Computed values

When Mg4MnO5 (C2/m) is calculated with r2SCAN+U, the number of electrons in occupied 3d states per Mn atom is 5.2, the band center ε_3d − E_VBM of occupied Mn states is -2.63 eV, the number of electrons in occupied 2p states per O atom is 5.5 and the band center ε_2p − E_VBM of occupied O states is -3.75 eV.

When Ir4GeSi3 (Pm) is calculated with r²SCAN, the number of electrons in occupied 3p states per Si atom is 2.7 and the barycentre of the filled part of the Si 3p band referenced to the Fermi energy is -4.55 eV.

We ran r²SCAN on ZnGa6Al (Amm2) and found that its number of electrons in occupied 3d states per Zn atom is 9.9, its barycentre of the filled part of the Zn 3d band referenced to the Fermi energy is -7.84 eV, its number of electrons in occupied 4s states per Ga atom is 1.2, its barycentre of the filled part of the Ga 4s band referenced to the Fermi energy is -5.82 eV, its number of electrons in occupied 4p states per Ga atom is 2.0 and its barycentre of the filled part of the Ga 4p band referenced to the Fermi energy is -4.24 eV.

We ran r2SCAN+rVV10 on C13H20BrNO4 (P-1) and found that its number of electrons in occupied 2p states per N atom is 3.6, its band center ε_2p − E_VBM of occupied N states is -5.23 eV, its number of electrons in occupied 4p states per Br atom is 5.2 and its band center ε_4p − E_VBM of occupied Br states is -1.41 eV.